Computed values

crystal, space group, case, theory, mean outward displacement of first-shell atoms from the defect site [angstrom], maximum host-atom displacement Δr_max [angstrom]
Ti₉ZnIn₂, P4/mmm, "neutral zinc-on-indium antisite defect, 24-atom cell", r2SCAN, -0.048, 0.079
Ag₃NbSe₂Te₂, Cmm2, "neutral silver-on-niobium antisite defect, 32-atom cell", r2SCAN, 0.135, 0.201
WCr₃, Fm3̄m, "neutral missing chromium atom (next to 8 Cr), 32-atom cell", r2SCAN, 0.020, 0.033
W₂MoSe₂Te₄, P6̄m2, "neutral molybdenum-on-tungsten antisite defect, 36-atom cell", r2SCAN+rVV10, -0.003, 0.007
Ca₂ScPt₇P₃, I4̄m2, "neutral missing platinum atom (site 2 of 4), 26-atom cell", r2SCAN, 0.018, 0.045
Pd₄Cu₅, Immm, "neutral missing palladium atom, 27-atom cell", r2SCAN, -0.037, 0.093
La₃YSc₂O₉, Cm, "neutral missing scandium atom (4-fold site), 45-atom cell", HSE06, 0.286, 1.159
In₂GaN₃, P4̄m2, "neutral missing nitrogen atom (site 1 of 3), 48-atom cell", r2SCAN, -0.012, 0.141
Co2AlGe, Fm-3m, "neutral Ge-on-Al antisite, 32-atom cell", r2SCAN, -0.035, 0.046
Fe₄TiSi₃, P4/mmm, "neutral silicon-on-titanium antisite defect, 32-atom cell", r2SCAN, -0.050, 0.050
MoCoNi₂Si₅, I4̄m2, "neutral nickel-on-cobalt antisite defect, 45-atom cell", r2SCAN, 0.026, 0.031
Sr₂AlO₃H, I4mm, "neutral missing strontium atom (next to 4 H and 5 O), 35-atom cell", r2SCAN, 0.122, 0.187
FeCo₃Ni₃, P6₃/m, "neutral iron-on-nickel antisite defect, 28-atom cell", r2SCAN, 0.019, 0.063
LaNiGa, P6₃/mmc, "neutral missing nickel atom, 24-atom cell", r2SCAN, 0.172, 0.172
WCrMn₄, F4̄3m, "neutral chromium-on-tungsten antisite defect, 24-atom cell", r2SCAN, -0.032, 0.039
CoNi2Cu5, Pm, "neutral Ni vacancy (next to 1 Co, 7 Cu and 4 Ni), 32-atom cell", r2SCAN, -0.017, 0.056